Calculated properties

| crystal | symmetry | case | functional | remark | result |
|---|---|---|---|---|---|
| diamond (C) | - | vacancy complexed with interstitial H, net spin 2 μB at charge -1 and 1 μB at charge -2 | r²SCAN + one-dimensional multiphonon theory with HSE06 coupling | the carrier changes its orbital on the way; from an extrapolated curve; other routes probably dominate; such values missed their lab check badly, and real capture can be far faster | direct multiphonon capture cross-section at 300 K (electron capture at charge -1) 2.8e-20 cm² |
| HfZrO4 | Pc | Ga on Hf's site next to a vacancy of O, on the O site with 2 Hf + 1 Zr neighbours at a mean 2.11 Å, net spin 1 μB at charge -2 and 0 μB at charge -3 | DD-r²SCAN + one-dimensional multiphonon theory with HSE06 coupling | it has rearranged away from the named sites; such values missed their lab check badly, and real capture can be far faster | direct multiphonon capture cross-section at 300 K (electron capture at charge -2) 4.1e-19 cm² |
| zinc-blende GaAs | F-43m | O on As's site, net spin 0 μB at charge +1 and 1 μB at charge 0 | DD-r²SCAN + one-dimensional multiphonon theory with HSE06 coupling | one charge is never the lowest (negative U); from an extrapolated curve; such values missed their lab check badly, and real capture can be far faster | direct multiphonon capture cross-section at 300 K (hole capture at charge 0) 1.6e-17 cm² |
| 4H-CSi | P63mc, hexagonal | N-for-C substitution complexed with a missing C atom, on the hexagonal site of C and the quasi-cubic site of C, net spin 0 μB at charge +3 and 1 μB at charge +2, in a metastable form at charge +2 | HISS + one-dimensional multiphonon theory with HSE06 coupling | the pair isn't bound at some charges; the repulsion is overstated; such values missed their lab check badly, and real capture can be far faster | direct multiphonon capture cross-section at 300 K (hole capture at charge +2) 1.7e-22 cm² |
| monoclinic HfO2 | P21/c, monoclinic | C-for-O substitution complexed with a Sn-for-Hf substitution, on the O site with 3 Hf neighbours at a mean 2.08 Å, net spin 2 μB at charge 0 and 1 μB at charge -1, in a metastable form at charge -1 | r²SCAN + one-dimensional multiphonon theory with HSE06 coupling | one charge is never the lowest (negative U); the spin is unsure; the host also self-traps holes; other routes probably dominate; such values missed their lab check badly, and real capture can be far faster | direct multiphonon capture cross-section at 300 K (hole capture at charge -1) 3.3e-20 cm² |
| diamond-cubic Ge | Fd-3m, cubic | S–vacancy pair, net spin 1 μB at charge -1 and 0 μB at charge -2 | HSE06 + one-dimensional multiphonon theory | less sure for a partly filled level; depends on the cell's size; from an extrapolated curve; other routes probably dominate; such values missed their lab check badly, and real capture can be far faster | direct multiphonon capture cross-section at 300 K (electron capture at charge -1) 2e-18 cm²; direct multiphonon capture cross-section at 150 K (electron capture at charge -1) 2.2e-20 cm²; direct multiphonon capture cross-section at 450 K (electron capture at charge -1) 1.4e-17 cm²; direct multiphonon capture coefficient at 300 K (electron capture at charge -1) 5.1e-11 cm³/s; activation energy of the capture cross-section near 300 K (electron capture at charge -1) 0.14 eV; direct multiphonon capture cross-section at 300 K (hole capture at charge -2) 4e-23 cm² |
| α-GaN | - | As-for-N substitution complexed with a F-for-N substitution, net spin 1 μB at charge +1 and 0 μB at charge 0 | HISS + one-dimensional multiphonon theory with HSE06 coupling | one charge is never the lowest (negative U); near or past the s-wave limit, so it only shows fast capture; such values missed their lab check badly, and real capture can be far faster | direct multiphonon capture cross-section at 300 K (electron capture at charge +1) 2.7e-13 cm² |
| wurtzite BeO | P63mc | vacancy of O, net spin 0 μB at charge -2 and 1 μB at charge -3 | DD-r²SCAN + one-dimensional multiphonon theory with HSE06 coupling | a lower electronic state was found; one charge is never the lowest (negative U); one vibration describes it poorly; the repulsion is overstated; such values missed their lab check badly, and real capture can be far faster | direct multiphonon capture cross-section at 300 K (electron capture at charge -2) 3.4e-21 cm² |
| B4 OZn | - | Pb-for-Zn substitution, net spin 0 μB at charge +2 and 1 μB at charge +1 | r²SCAN + one-dimensional multiphonon theory with HSE06 coupling | other routes probably dominate; such values missed their lab check badly, and real capture can be far faster | direct multiphonon capture cross-section at 300 K (hole capture at charge +1) 2.9e-22 cm² |
| bixbyite In2O3 | Ia-3, cubic | N-for-O substitution, net spin 2 μB at charge +3 and 1 μB at charge +2 | r²SCAN + one-dimensional multiphonon theory with HSE06 coupling | from an extrapolated curve; such values missed their lab check badly, and real capture can be far faster | direct multiphonon capture cross-section at 300 K (electron capture at charge +3) 1.5e-14 cm² |
| β-Si3N4 | P63/m | B on Si's site next to C on Si's site, net spin 2 μB at charge +1 and 1 μB at charge 0, in a metastable form at charge 0 | DD-r²SCAN + one-dimensional multiphonon theory with HSE06 coupling | from an extrapolated curve; such values missed their lab check badly, and real capture can be far faster | direct multiphonon capture cross-section at 300 K (hole capture at charge 0) 5.9e-15 cm² |
| α-quartz O2Si | - | Mg-for-Si substitution complexed with a missing O atom, net spin 0 μB at charge 0 and 1 μB at charge -1, in a metastable form at charge 0 | HSE06 + one-dimensional multiphonon theory | it has rearranged away from the named sites; the carrier changes its orbital on the way; one vibration describes it poorly; other routes probably dominate; such values missed their lab check badly, and real capture can be far faster | direct multiphonon capture cross-section at 300 K (hole capture at charge -1) 9.3e-20 cm²; direct multiphonon capture cross-section at 150 K (hole capture at charge -1) 4.4e-20 cm²; direct multiphonon capture cross-section at 450 K (hole capture at charge -1) 2.8e-19 cm²; direct multiphonon capture coefficient at 300 K (hole capture at charge -1) 5.3e-13 cm³/s; activation energy of the capture cross-section near 300 K (hole capture at charge -1) 0.05 eV |
| rutile TiO2 | P42/mnm | vacancy of Ti, net spin 0 μB at charge -2 and 1 μB at charge -3, in a metastable form at charge -3 | HSE06 + one-dimensional multiphonon theory | one charge is never the lowest (negative U); an unsure charge correction; depends on the cell's size; from an extrapolated curve; such values missed their lab check badly, and real capture can be far faster | direct multiphonon capture cross-section at 300 K (electron capture at charge -2) 1.9e-15 cm²; direct multiphonon capture cross-section at 150 K (electron capture at charge -2) 1.7e-15 cm²; direct multiphonon capture cross-section at 450 K (electron capture at charge -2) 2.3e-15 cm²; direct multiphonon capture coefficient at 300 K (electron capture at charge -2) 2.3e-08 cm³/s; activation energy of the capture cross-section near 300 K (electron capture at charge -2) 0.01 eV |
| m-O2Zr | - | Sc-for-Zr substitution, net spin 2 μB at charge +1 and 1 μB at charge 0, in a metastable form at charge 0 | DD-r²SCAN + one-dimensional multiphonon theory with HSE06 coupling | the same atoms are lower as another defect; the carrier changes its orbital on the way; the host also self-traps holes; from an extrapolated curve; such values missed their lab check badly, and real capture can be far faster | direct multiphonon capture cross-section at 300 K (hole capture at charge 0) 6.3e-15 cm² |
| wurtzite AlN | - | vanadium-for-Al substitution, net spin 2 μB at charge 0 and 3 μB at charge -1 | HSE06 + one-dimensional multiphonon theory | from an extrapolated curve; other routes probably dominate; such values missed their lab check badly, and real capture can be far faster | direct multiphonon capture cross-section at 300 K (electron capture at charge 0) 3.1e-18 cm²; direct multiphonon capture cross-section at 150 K (electron capture at charge 0) 4.4e-18 cm²; direct multiphonon capture cross-section at 450 K (electron capture at charge 0) 2.5e-18 cm²; direct multiphonon capture coefficient at 300 K (electron capture at charge 0) 6.6e-11 cm³/s; activation energy of the capture cross-section near 300 K (electron capture at charge 0) -0.01 eV |
| GaInO4Zn | P2/m, monoclinic | Al-for-Ga substitution complexed with interstitial O, with its cations ordered, net spin 1 μB at charge +1 and 0 μB at charge 0 | r²SCAN + one-dimensional multiphonon theory with HSE06 coupling | one charge would lose its carrier to a band; from an extrapolated curve; such values missed their lab check badly, and real capture can be far faster | direct multiphonon capture cross-section at 300 K (hole capture at charge 0) 7.6e-21 cm² |
| alpha-Al2O3 | R-3c | interstitial N, net spin 1 μB at charge 0 and 0 μB at charge -1, in a metastable form at charge -1 | HSE06 + one-dimensional multiphonon theory | other routes probably dominate; such values missed their lab check badly, and real capture can be far faster | direct multiphonon capture cross-section at 300 K (hole capture at charge -1) 7.9e-21 cm²; direct multiphonon capture cross-section at 150 K (hole capture at charge -1) 5.7e-21 cm²; direct multiphonon capture cross-section at 450 K (hole capture at charge -1) 2.6e-20 cm²; direct multiphonon capture coefficient at 300 K (hole capture at charge -1) 6.3e-14 cm³/s; activation energy of the capture cross-section near 300 K (hole capture at charge -1) 0.05 eV |
| rutile O2Sn | P42/mnm, tetragonal | Os-for-Sn substitution, net spin 2 μB at charge +2 and 3 μB at charge +1, in a metastable form at charge +2 | HSE06 + one-dimensional multiphonon theory | other routes probably dominate; such values missed their lab check badly, and real capture can be far faster | direct multiphonon capture cross-section at 300 K (hole capture at charge +1) 3.5e-20 cm²; direct multiphonon capture cross-section at 150 K (hole capture at charge +1) 4.2e-21 cm²; direct multiphonon capture cross-section at 450 K (hole capture at charge +1) 8.5e-20 cm²; direct multiphonon capture coefficient at 300 K (hole capture at charge +1) 3.5e-13 cm³/s; activation energy of the capture cross-section near 300 K (hole capture at charge +1) 0.06 eV |
| diamond cubic Si | - | Se on a lattice site complexed with interstitial Cl, net spin 0 μB at charge +1 and 1 μB at charge 0 | r²SCAN + one-dimensional multiphonon theory with HSE06 coupling | it has rearranged away from the named sites; depends on the cell's size; other routes probably dominate; near or past the s-wave limit, so it only shows fast capture; such values missed their lab check badly, and real capture can be far faster | direct multiphonon capture cross-section at 300 K (electron capture at charge +1) 1.5e-13 cm² |
| zircon-type O4SiZr | - | missing Zr atom, net spin 1 μB at charge -3 and 0 μB at charge -4 | r²SCAN + one-dimensional multiphonon theory with HSE06 coupling | one charge is never the lowest (negative U); the carrier changes its orbital on the way; from an extrapolated curve; near or past the s-wave limit, so it only shows fast capture; such values missed their lab check badly, and real capture can be far faster | direct multiphonon capture cross-section at 300 K (hole capture at charge -4) 3.4e-14 cm² |
| periclase (MgO) | - | Ga-for-Mg substitution, net spin 0 μB at charge +1 and 1 μB at charge 0 | HSE06 + one-dimensional multiphonon theory | one charge is never the lowest (negative U); from an extrapolated curve; near or past the s-wave limit, so it only shows fast capture; such values missed their lab check badly, and real capture can be far faster | direct multiphonon capture cross-section at 300 K (electron capture at charge +1) 9.8e-14 cm²; direct multiphonon capture cross-section at 150 K (electron capture at charge +1) 1.1e-13 cm²; direct multiphonon capture cross-section at 450 K (electron capture at charge +1) 1.3e-13 cm²; direct multiphonon capture coefficient at 300 K (electron capture at charge +1) 1.9e-06 cm³/s; activation energy of the capture cross-section near 300 K (electron capture at charge +1) 0.01 eV |
| zinc blende GeSi | F-43m, cubic | Ag-for-Si substitution, an ordered alloy, net spin 2 μB at charge -1 and 1 μB at charge -2 | DD-r²SCAN + one-dimensional multiphonon theory with HSE06 coupling | the spin is unsure; the carrier changes its orbital on the way; from an extrapolated curve; such values missed their lab check badly, and real capture can be far faster | direct multiphonon capture cross-section at 300 K (electron capture at charge -1) 1.6e-18 cm² |
| fluorite CaF2 | - | La-for-Ca substitution, net spin 0 μB at charge -1 and 1 μB at charge -2 | HSE06 + one-dimensional multiphonon theory | a lower electronic state was found; such values missed their lab check badly, and real capture can be far faster | direct multiphonon capture cross-section at 300 K (electron capture at charge -1) 1.3e-24 cm²; direct multiphonon capture cross-section at 450 K (electron capture at charge -1) 3.3e-23 cm²; direct multiphonon capture coefficient at 300 K (electron capture at charge -1) 2.1e-17 cm³/s |
| ceria (CeO2) | - | Sc-for-Ce substitution, net spin 3 μB at charge +2 and 2 μB at charge +1 | DD-r²SCAN + one-dimensional multiphonon theory with HSE06 coupling | the same atoms are lower as another defect; from an extrapolated curve; other routes probably dominate; such values missed their lab check badly, and real capture can be far faster | direct multiphonon capture cross-section at 300 K (electron capture at charge +2) 8.3e-21 cm² |